Calculated properties

formula; space group; theory; remark; result; measured
C₂Hf₃N; Immm; r2SCAN; metallic, and in good metals electrons carry most of the heat; "Wiedemann–Franz electronic thermal conductivity at 300 K 65 W m-1 K-1; K/μ 1.25; P-wave velocity VP 6.41 km s⁻¹; sound velocity vT (shear mode) 3.99 km s⁻¹; average sound velocity 4.39 km s⁻¹; ΘD 568 K; lower limit of lattice thermal conductivity 1.5 W m-1 K-1"; -
BaGa₂Ni₃; P6/mmm; r2SCAN; metallic, and in good metals electrons carry most of the heat; "Wiedemann–Franz electronic thermal conductivity at 300 K 35 W m-1 K-1; K/μ 2.20; P-wave velocity VP 4.57 km s⁻¹; sound velocity vT (shear mode) 2.43 km s⁻¹; average sound velocity 2.72 km s⁻¹; ΘD 318 K; lower limit of lattice thermal conductivity 0.81 W m-1 K-1"; -
CaBe2Ge2-type As₂Ni₂Sm; -; r2SCAN; metallic, and in good metals electrons carry most of the heat; "Wiedemann–Franz electronic thermal conductivity at 300 K 25 W m-1 K-1; K/μ 2.39; P-wave velocity VP 4.91 km s⁻¹; sound velocity vT (shear mode) 2.54 km s⁻¹; average sound velocity 2.85 km s⁻¹; ΘD 335 K; lower limit of lattice thermal conductivity 0.87 W m-1 K-1"; -
MgCu2; Fd-3m; r2SCAN; metallic, and in good metals electrons carry most of the heat; "Wiedemann–Franz electronic thermal conductivity at 300 K 160 W m-1 K-1; K/μ 3.18; P-wave velocity VP 4.97 km s⁻¹; sound velocity vT (shear mode) 2.34 km s⁻¹; average sound velocity 2.63 km s⁻¹; ΘD 325 K; lower limit of lattice thermal conductivity 0.92 W m-1 K-1"; Debye temperature = 332 K (C15)
CGe₃Ti₅; P6₃/mcm; r2SCAN; metallic, and in good metals electrons carry most of the heat; "Wiedemann–Franz electronic thermal conductivity at 300 K 9.8 W m-1 K-1; K/μ 1.37; P-wave velocity VP 7.05 km s⁻¹; sound velocity vT (shear mode) 4.29 km s⁻¹; average sound velocity 4.74 km s⁻¹; ΘD 580 K; lower limit of lattice thermal conductivity 1.5 W m-1 K-1"; -
IrNiZn₂; P4/mmm; r2SCAN; metallic, and in good metals electrons carry most of the heat; "Wiedemann–Franz electronic thermal conductivity at 300 K 160 W m-1 K-1; K/μ 2.39; P-wave velocity VP 5.00 km s⁻¹; sound velocity vT (shear mode) 2.59 km s⁻¹; average sound velocity 2.90 km s⁻¹; ΘD 370 K; lower limit of lattice thermal conductivity 1.0 W m-1 K-1"; -
Cu₄Si₄Zr₃; Immm; r2SCAN; metallic, and in good metals electrons carry most of the heat; "Wiedemann–Franz electronic thermal conductivity at 300 K 16 W m-1 K-1; K/μ 1.69; P-wave velocity VP 6.56 km s⁻¹; sound velocity vT (shear mode) 3.77 km s⁻¹; average sound velocity 4.19 km s⁻¹; ΘD 507 K; lower limit of lattice thermal conductivity 1.3 W m-1 K-1"; -
AuCuPd₂; P4/mmm; r2SCAN; metallic, and in good metals electrons carry most of the heat; "Wiedemann–Franz electronic thermal conductivity at 300 K 240 W m-1 K-1; K/μ 4.07; P-wave velocity VP 4.13 km s⁻¹; sound velocity vT (shear mode) 1.78 km s⁻¹; average sound velocity 2.01 km s⁻¹; ΘD 244 K; lower limit of lattice thermal conductivity 0.71 W m-1 K-1"; -
CMgTiZr₂; P4/mmm; r2SCAN; metallic, and in good metals electrons carry most of the heat; "Wiedemann–Franz electronic thermal conductivity at 300 K 20 W m-1 K-1; K/μ 1.41; P-wave velocity VP 7.05 km s⁻¹; sound velocity vT (shear mode) 4.26 km s⁻¹; average sound velocity 4.70 km s⁻¹; ΘD 534 K; lower limit of lattice thermal conductivity 1.3 W m-1 K-1"; -
FePd₂; I4/mmm; r2SCAN; metallic, and in good metals electrons carry most of the heat; "electronic thermal conductivity at 300 K from the Wiedemann–Franz law (PBEsol) 320 W m-1 K-1; K/μ 4.11; P-wave velocity VP 4.67 km s⁻¹; sound velocity vT (shear mode) 2.00 km s⁻¹; average sound velocity 2.26 km s⁻¹; ΘD 277 K; lower limit of lattice thermal conductivity 0.82 W m-1 K-1"; -
B₂Nb₃Ru₅; P4/mbm; r2SCAN; metallic, and in good metals electrons carry most of the heat; "Wiedemann–Franz electronic thermal conductivity at 300 K 7.2 W m-1 K-1; K/μ 1.82; P-wave velocity VP 7.04 km s⁻¹; sound velocity vT (shear mode) 3.97 km s⁻¹; average sound velocity 4.41 km s⁻¹; ΘD 555 K; lower limit of lattice thermal conductivity 1.5 W m-1 K-1"; -
nickel germanide; P4/nmm; r2SCAN; metallic, and in good metals electrons carry most of the heat; "Wiedemann–Franz electronic thermal conductivity at 300 K 70 W m-1 K-1; K/μ 2.90; P-wave velocity VP 5.10 km s⁻¹; sound velocity vT (shear mode) 2.48 km s⁻¹; average sound velocity 2.78 km s⁻¹; ΘD 353 K; lower limit of lattice thermal conductivity 1.0 W m-1 K-1"; -
CuMgPd₂; Fm-3m; r2SCAN; metallic, and in good metals electrons carry most of the heat; "Wiedemann–Franz electronic thermal conductivity at 300 K 220 W m-1 K-1; K/μ 2.55; P-wave velocity VP 4.87 km s⁻¹; sound velocity vT (shear mode) 2.47 km s⁻¹; average sound velocity 2.77 km s⁻¹; ΘD 341 K; lower limit of lattice thermal conductivity 0.93 W m-1 K-1"; -
Al₃B₂Ru₄; P4/mmm; r2SCAN; metallic, and in good metals electrons carry most of the heat; "Wiedemann–Franz electronic thermal conductivity at 300 K 43 W m-1 K-1; K/μ 1.94; P-wave velocity VP 7.12 km s⁻¹; sound velocity vT (shear mode) 3.93 km s⁻¹; average sound velocity 4.38 km s⁻¹; ΘD 575 K; lower limit of lattice thermal conductivity 1.6 W m-1 K-1"; -
Nb₂Se₄V; C2/m; r2SCAN; metallic, and in good metals electrons carry most of the heat; "electronic thermal conductivity at 300 K from the Wiedemann–Franz law (PBEsol) 2.8 W m-1 K-1; K/μ 1.53; P-wave velocity VP 4.93 km s⁻¹; sound velocity vT (shear mode) 2.91 km s⁻¹; average sound velocity 3.23 km s⁻¹; ΘD 354 K; lower limit of lattice thermal conductivity 0.81 W m-1 K-1"; -
RhO2; P42/mnm; r2SCAN; metallic, and in good metals electrons carry most of the heat; "electronic thermal conductivity at 300 K from the Wiedemann–Franz law (PBEsol) 70 W m-1 K-1; K/μ 2.92; P-wave velocity VP 7.21 km s⁻¹; sound velocity vT (shear mode) 3.50 km s⁻¹; average sound velocity 3.93 km s⁻¹; ΘD 536 K; lower limit of lattice thermal conductivity 1.7 W m-1 K-1"; -